| compound | symmetry | functional | mean interband ε2 from 800 to 2500 nm |
|---|---|---|---|
| SrPdPt2 | R-3m | r2SCAN meta-GGA | 37 |